Simulation summary

Within SevenNet-l3i5 (machine-learned potential), MnCo4Al2In (Pmmm) (remark: without LO-TO splitting) is found to have a highest Γ-point phonon frequency of 299 cm-1.

CoNi₃Mn₂ (No. 10) (on the lattice of CoNi3Al2) was studied in SevenNet-l3i5 (machine-learned potential) (remark: without LO-TO splitting), where its highest Γ-point phonon frequency equals 303 cm-1.

M-type LuTaO₄ (No. 15) was studied in PET-OMAD-S (machine-learned potential) (remark: without LO-TO splitting), where its highest Γ-point phonon frequency equals 769 cm-1.

Pb2Si3 (C2/m) was studied in DFT-PBEsol (remark: without LO-TO splitting), where its highest Γ-point phonon frequency equals 471 cm-1.